Ni5Li (R32) (spins alternating (10-10) planes) was studied in DFT (PBEsol), where its magnetic moment equals 0.0 μB/atom. H4FeO2Br2 (C2/m) (spins parallel) was studied in WC, where its magnetic moment equals 0.4 μB/atom. Within hybrid DFT (HSE06), NiCu2O2 (C2/c) (spins up-down-up-down) is found to have a magnetic moment of 0.0 μB/atom. NiCo6Ge (P-6m2) was studied in PBEsol+SOC, where its magnetic moment equals 1.1 μB/atom. Within hybrid DFT (HSE06), CsDyS2 (R-3m) (on the lattice of CsLuS2) is found to have a magnetic moment of 1.2 μB/atom. Within B3LYP, MnF2 (manganese(II) fluoride) (P4/nbm) is found to have a magnetic moment of 0.0 μB/atom. spinel nickel germanate (+3% uniaxial strain along [110]) was studied in LDA+U, where its magnetic moment equals 0.6 μB/atom. D019 Co3Mo (+0.5% biaxial strain in the (0001) plane) was studied in PBEsol+SOC, where its magnetic moment equals 0.2 μB/atom. CoUP2 (P4/nmm) (+3% uniaxial strain along [001], other dimensions held) was studied in LDA+SOC, where its magnetic moment equals 0.3 μB/atom. Within TPSS, NiCrMo2N (P4/mmm) (on the lattice of Mo2CrPtN) is found to have a magnetic moment of 0.3 μB/atom. PtCo3 (Pm-3m) was studied in r2SCAN+SOC, where its magnetic moment equals 1.6 μB/atom. Within PBEsol+SOC, Al2Co4MoTa (P4/mmm) is found to have a magnetic moment of 0.5 μB/atom.